Simulation summary

Compound; Case; Theory; Remark; Result
a-InGaO (In:Ga = 2:1); O atom (neighbours Ga at 1.90 Å (which has 4 O), In at 2.10 Å (5 O), In at 2.21 Å (5 O)), undefected host, quenched structure no. 3, broadening width 1 eV, energies corrected to reproduce the experimental peak in ZnO; r²SCAN with half a core hole; "not checked against measurements; a learned potential made the glass"; "O K-edge absorption cross section at the 1st of 2 peaks 0.89 Mb; O K-edge XAS peak cross-section (peak 2 of 2) 1.02 Mb"
amorphous InGaZnO4; O atom (neighbours Ga at 1.90 Å (which has 4 O), Zn at 1.93 Å (3 O), Zn at 2.14 Å (4 O), In at 2.19 Å (5 O)), defect-free, quenched sample 1, 1 eV broadening, energy scale calibrated to ZnO's measured peak; LAK with a full core hole on r²SCAN geometries; "not checked against measurements; a learned potential made the glass"; "O K-edge absorption cross section at the 1st of 3 peaks 1.61 Mb; O K-edge XAS peak cross-section (peak 2 of 3) 0.49 Mb; peak absorption cross section σ_peak at the oxygen K edge (3rd peak out of 3) 0.48 Mb"